DFT results

At the r²SCAN+U level, Sr2CeCrO6 (P21/c, monoclinic) shows a mean spins with what they induce (Cr) of 2 μB.

At the r²SCAN+rVV10 level, C16H24CoN6O12 (P-1, triclinic) shows a mean spins with what they induce (Co) of 3 μB.

According to r²SCAN+rVV10, Tl2TcBr6 (Fm-3m, cubic) has a mean spins with what they induce (Tc) of 3 μB.

At the r²SCAN level, ScTaCo4 (F-43m, cubic) shows a mean spins with what they induce (Co) of 1.06 μB.

At the r²SCAN level, Ti4Nb3In (P4/mmm, tetragonal) (remark: With all its spins parallel, the crystal lies 22 meV per spin above this order in r2SCAN, which is far less than in the model. So its spins don't follow the model, and none of these values can be relied on) shows a mean spins with what they induce (Ti) of 1.13 μB.

According to r²SCAN, Y8RuZn2 (C2/m) has a mean spins with what they induce (Ru) of 0.03 μB.

At the r²SCAN level, Zr2CrZn (P4/mmm, tetragonal) shows a mean spins with what they induce (Cr) of 1.73 μB.

According to r²SCAN, distrontium rhodate (I4/mmm, tetragonal) has a mean spins with what they induce (Rh) of 1.07 μB.

At the r²SCAN level, Zr6MoTe2 (P-62m) shows a mean spins with what they induce (Mo) of 1.06 μB.

According to r²SCAN, LaCoIn (Pnma, orthorhombic) has a mean spins with what they induce (Co) of 1.01 μB.

According to r²SCAN, Ti4MnGa3 (Pmm2, orthorhombic) has a mean spins with what they induce (Mn) of 1.77 μB.

At the r²SCAN+U level, NiSO4 (Pmn21) shows a mean spins with what they induce (Ni) of 2 μB.